Crystal, Symmetry, Case, Theory, Remark, Result
B11 CuTi, -, -, RPBE + Boltzmann transport, the same calculation in r2SCAN missed its lab check, "ρph along the a axis at 673 K 41.3 micro-ohm cm; electrical resistivity due to phonon scattering at 673 K, current along c 58.9 micro-ohm cm; directionally averaged electron-phonon resistivity at 673 K 45.9 micro-ohm cm"
O/NiAl(110) with 8.7 O atoms nm⁻² adsorbed on the originally clean surface, -, "removal of one surface atom as AlO(g), 0.92 nm² supercell", RPBE//r2SCAN+rVV10, "not checked against measurements; a rebuilt layer, which a real surface needn't reach; an upper bound; r2SCAN+rVV10's magnetism here may be an artefact", "energy cost of removal at the easiest site found, with any ligands abstracted from the surface 6.10 eV"
(31-40)-plane 180° domain wall of wz-AlP, -, "IDB*-type boundary kinked every 3½ cells, advancing by displacement of its kinks", r²SCAN, not checked against measurements, domain wall energy 226.2 mJ/m²; domain-wall migration barrier per unit area 121.7 mJ/m²; polarization jump across the domain wall 183.9 μC/cm2
vanadium on Se's site in free-standing monolayer 2H-WSe2, -, -, dielectric-dependent range-separated hybrid r2SCAN, -, most stable charge state for EF at midgap 0.00 e; highest stable charge state 1 e; q_min (stable charge states) -1 e
Ru(CH2CCH2)* → Ru* + CH2CCH2* on the Ru(0001) surface, -, -, r2SCAN+rVV10//rev-vdW-DF2, the same calculation in rev-vdW-DF2 missed its lab check, "forward barrier Ea,fwd, referenced to the adsorbed reactant 0.36 eV"
"cleavage of hydrogen from surface-bound CoH(PF3)2, with Co(PF3)2 and H both staying adsorbed, on CoSi2(111) terminated by silicon", -, -, optB88-vdW//rev-vdW-DF2, the same calculation in rev-vdW-DF2 missed its lab check, "forward barrier Ea,fwd, referenced to the adsorbed reactant 0.09 eV"
second transition state in the aqueous oxidation of the Si-C bond of SiF3-CH3 (a cluster model of a low-k organosilicate) by H2O2 with F⁻, -, "3 further explicit waters, etchant at 1 mol/L, its parts already together, multistep oxidation; at this point: Si-O forms, C-O forms, Si-C breaks, O-O breaks and H transfer", ωB97M-V/SMD//B3LYP-D4, "probably too high, as this functional overestimates saddles with a long O-O bond", Wiberg bond order (WBO) of the silicon–carbon bond to the leaving group 0.52; IAO charge on the central Si atom 1.90 e; IAO-derived partial atomic charge on the C being displaced -0.80 e; Wiberg index for the partially formed Si-O bond 0.34
Pt7Cu, Fm-3m, r2SCAN structure, HSE06 + Boltzmann transport with a constant relaxation time, the same calculation in r2SCAN missed its lab check on Hall coefficients for a constant mean free path; the mean Hall coefficient's sign depends on the scattering that is assumed, weak-field ordinary Hall coefficient at 295 K -0.745 ×10⁻¹⁰ m³/C
Cu self-diffusion along the coincidence interface of Cu(111) with C-terminated 3C-SiC(-1-1-1), -, "domain-matched at 13:9 surface unit cells, 13.9° twist, SiC carrying strains of -1.4% and -1.4%", r²SCAN, this method missed its lab check; an idealized interface, "v_Cu migration energy, [-101] direction 0.57 eV; v_Cu migration energy, [1-21] direction 0.57 eV"
clean (001)-oriented C54 TiSi2 surface, -, "surface Si atom (bonded to 4 Ti and Si, and to Al of the adsorbate; level with the adsorbate-free surface's top heavy atom) beside intact adsorbed AlEt3, θ = 0.64 nm⁻²", RPBE ΔSCF on r2SCAN+rVV10 geometries, "its lab check passed, but had no case like this; the thin slab distorts; the surface is metastable, as it has a lower form", Si 2p3/2 core-level binding energy relative to EF (calibrated against one experimental peak) 99.08 eV; Si 2p3/2 core-level shift with respect to the substrate line 0.00 eV
single oxygen vacancy with 2 extra F near the amorphous SiO2/amorphous InGaZnO4 heterointerface (model 2), -, 5.7 angstroms inside the SiO2 (amorphous) from interface 2, HSE06, one site in one model; not checked against measurements, "F binding energy, positive when bound, referenced to 2 separate F_i 5.4 Å into a-SiO2, EF at the VBM of a-InGaZnO4 3.86 eV; E_bind (>0 if bound) with respect to 2 separate F_i at 5.4 Å inside a-SiO2, EF at the a-InGaZnO4 mid-gap 6.48 eV; binding energy (positive if bound) relative to 2 separate atoms of interstitial F 5.4 Å into the amorphous SiO2, Fermi level at the CBM of amorphous InGaZnO4 7.79 eV"
monoclinic HfO2, -, "calcium substitutional on hafnium, total magnetization (μB): 0 for q = 0, 1 for q = -1, metastable minimum for q = -1", HSE06, one charge is never the lowest (negative U); from an extrapolated curve; such values missed their lab check, "E_rel (q = 0, from the q = -1 geometry) 2.95 eV"
"stepped 4H-SiC(000-1) surface with bilayer steps, H-terminated except at the reaction site", -, "reaction CH3Cl(g) → CH3* + Cl* (dissociative adsorption; CH3 goes to the C atom and Cl to the Si atom) at an atom of a step's edge and a top atom bonded to it (bare Si and bare C), 2.62 nm² supercell", r2SCAN+rVV10, -, "transition-state interatomic distance of the C–C bond made in the reaction 3.30 Å; R(Cl-Si) in the transition-state geometry, new bond 2.24 Å; d(C–Cl) at the TS (bond cleaved) 2.26 Å; lower bound on ν_imag at the transition state 594 cm-1"
cyclo[CH2CH2CH2CH2CH2CH2]* → cyclo[CH2CH2CH2CH2CH2CH]* + H* on N/Ti-terminated TiN(100), -, -, r2SCAN+rVV10//rev-vdW-DF2, not checked against measurements, reaction energy with each species adsorbed separately 0.83 eV
gas-phase reaction Zr(NMe2)3(OiPr) → Zr(NMe2)3(OH) + propene, -, -, ωB97M-V//PBE0-D3(BJ), not checked against measurements, Δ‡H at 298 K (one step) 269.8 kJ/mol; single-step Gibbs free energy barrier at 298 K and 1 bar 271 kJ/mol; single-step Gibbs free energy barrier at 500 K and 1 bar 270 kJ/mol; single-step Gibbs free energy barrier at 700 K and 1 bar 270 kJ/mol
amorphous In-Ga-Zn oxide (In:Ga:Zn = 1:3:6), -, "O atom (neighbours Ga at 1.84 Å (which has 4 O), Ga at 1.84 Å (4 O), Zn at 1.96 Å (3 O); 3.66 Å from the defect) at an O vacancy holding one H (charge 0; as H on metal; the missing O was bonded to 4 Zn; nearest metals Zn at 2.0 Å, Zn at 2.0 Å, Zn at 2.0 Å, Zn at 2.2 Å and Zn at 3.2 Å)", HSE06 on r2SCAN geometries, not checked against measurements; a learned potential made the glass; it may ionize in a larger cell; this form is never the stable one in HSE06, oxygen-17 isotropic hyperfine coupling (HFC) -47.4 MHz; smallest-magnitude principal component of the oxygen-17 hyperfine interaction -40.8 MHz; oxygen-17 principal hyperfine parameter A of intermediate magnitude -41.0 MHz; ¹⁷O hyperfine tensor eigenvalue of greatest magnitude -60.4 MHz
the reaction SiClOH* → SiOH* + Cl* on Ru/Si-terminated CsCl-type RuSi(110), -, -, harmonic transition-state theory on r2SCAN+rVV10//rev-vdW-DF2, the same calculation in rev-vdW-DF2 missed its lab check on barriers, "log10(k1/s⁻¹), forward step, T = 200 °C 6.3; log10(k1/s⁻¹), forward step, T = 300 °C 7.4; log10(k1/s⁻¹), forward step, T = 400 °C 8.1; 300 °C reverse rate constant per site at unit coverages, log10(k/s⁻¹) 10.8"
epitaxial Pd film lattice-matched in plane to single-layer MoS2, -, -, r2SCAN+rVV10, this method missed its lab check on wetting, first-layer binding energy per atom with respect to isolated gas-phase atoms (positive if bound) 3.15 eV
wurtzite-type GaN with scandium substituted on 16.7% of the cation sites, -, "(0001) film, -1% biaxial strain, one Ga40Sc8N48 SQS, lowest-barrier unconstrained switching path found, 48 f.u.", HSE06 on r2SCAN+rVV10 geometries, -, theoretical band gap (at the transition state) 3.37 eV
"hydroxylated wurtzite ZnO(0001), with 5.6 bridging OH per nm²", -, "surface Zn atom (bonded to 3 O, and to O of the adsorbate; 1.3 Å below the adsorbate-free surface's top heavy atom; Zn-O 1.96 to 2.00 Å, Zn-adsorbate O 1.93 Å) beside intact adsorbed acetic acid, coverage 0.92 per nm²", HSE06 ΔSCF on r2SCAN+rVV10 geometries, "the slab has an unscreened polarization field; the slab's own field lowers the top's lines by roughly 0.2 eV against the substrate's; at best metastable, as a reacted form is lower; a bond of the surface opens", Zn 2p3/2 core-level shift with respect to the substrate line -0.16 eV
Si(100)-(2×1):H with one H per dimer atom, -, "reaction BuPO3H2 → O2P(OH)Bu* + H* (by O-H scission, opening one of the surface's Si-Si bonds; BuPO3H2 = butylphosphonic acid), A = 1.18 nm², P = 10 Pa", transition-state theory on HSE06-D3(BJ)//r2SCAN+rVV10, r2SCAN+rVV10 missed its lab check on sticking probabilities; a lower path may exist; with estimated vibrations, log10 of the rate constant from the adsorbed state in s⁻¹ at 250 °C 2.0
amorphous In-Ga-Zn oxide (In:Ga:Zn = 1:3:2), -, "In atom (bonded to 5 O; 2.22 Å from the defect) at an O vacancy (charge +2; the missing O was bonded to 2 In and 2 Zn; nearest metals In at 2.0 Å, In at 2.2 Å, Zn at 2.7 Å, Zn at 3.2 Å and Zn at 3.7 Å)", HSE06 on r2SCAN geometries, "such values missed their lab check, which had only other elements; a learned potential made the glass", nuclear quadrupole interaction constant C_Q(¹¹⁵In) 362 MHz
"amorphous SiO2 with 4.1 OH per nm², carrying the product of O-H* + Mo(C6H6)2 → O-Mo(C6H6)(C6H6·H)*", -, "reaction Mo(C6H6)(C6H6·H)* + H2 → Mo(C6H6·H)(H2)* + C6H6 (with further changes of bonds, with the co-reactant's H-H bond parted), 1.45 nm² cell", optB88-vdW//r2SCAN+rVV10, "not checked against measurements; a lower path may exist; from a constrained structure, not a true saddle; one patch of a glass that a learned potential made; the precursor's own reaction is doubtful; the slab has a lower form", barrier height measured from the adsorbed state 1.13 eV; energy of the transition state with respect to the separated reactants 1.02 eV
BN, F-43m, fully relaxed (111)[1-10] shear deformation, r²SCAN, -, "min. phonon freq. (28% shear strain, small-supercell q-points, excl. Γ acoustic modes, imaginary if < 0) 13.65 THz"